Compound & Symmetry & Case & Method & Remark & Net spin moment of the cell [μB] & Largest spin moment on one atom [μB] \\
\hline
hafnium oxide & Pbca & phosphorus-for-oxygen substitution (PO) (4-fold site), 1/32 substitution & r2SCAN+D3(BJ) & - & 1 & 0.339 \\
NaLiTa2O6 & R3 & W substituting for Ta (site 2 of 2), 1 in 8 & PBEsol & doubtful & 0.333 & 0.088 \\
HfSiC2 & R3m & Ta substituting for Hf, 1 in 7 & SCAN & - & 1 & 0.114 \\
LaYNb2O8 & C2 & Zr substituting for Nb (site 2 of 2), 10% Zr & r2SCAN & - & 1 & 0.243 \\
ordered CsCl0.5Br0.5 & R-3m & sulfur-for-bromine substitution (SBr), 1/7 substitution & r2SCAN & - & 1 & 0.868 \\
SnSSe & P-3m1 & tantalum-for-tin substitution (TaSn), 25% Ta substitution & WC & doubtful & 0.488 & 0.285 \\
Li3CrO4 & Pmn21 & neutral Li-on-Cr antisite, 32-atom cell & r2SCAN & - & 1 & 0.641 \\
MgZn5O6 & P3m1 & neutral zinc vacancy defect (VZn) (site 3 of 5), supercell of 36 atoms & revPBE & doubtful: the moment doesn't fit the electron count, so bands are partly filled on this k-mesh & 1.767 & 0.306 \\
cubic perovskite strontium titanate & - & niobium-for-titanium substitution (NbTi), 1/8 substitution & PBEsol+U & doubtful & 0.333 & 0.090 \\
Mg4ZnO5 & C2/m & Li substituting for Mg (site 1 of 2), 25% Li & r2SCAN & - & 1 & 0.296 \\
pyrophanite (MnTiO3) & R-3 & V substituting for Ti, 1 in 8 & PBE & - & 0.999 & 4.303 \\
Li2GeTeO6 & R3 & neutral tellurium vacancy defect (VTe), supercell of 40 atoms & PBE & - & 6.002 & 0.628 \\